Computed values

the PPtTm (11$\bar{2}$0) surface [P$\bar{6}$m2, no. 187] (4.1 Å thick film) was studied in r2SCAN meta-GGA, where its surface energy equals 1.3 J m-2.

Within MS-B86bl, the AlAu$_2$ (001) surface [Pnma, no. 62] (8.9 Å thick film) (remark: doubtful: it includes the strain energy of another functional's geometry) is found to have a surface energy of 1.2 J m-2.

The (10-10) surface of ZrCoZn [P-62m] (5.9 Å film) was studied in r2SCAN meta-GGA, where its surface energy equals 2.1 J m-2.

the fcc Ni (111) surface (6.0 Å thick film) was studied in MEAM (force field), where its surface energy equals 1.6 J m-2. When Ni (Fm-3m) is measured, the mean surface energy is 2.28 J/m².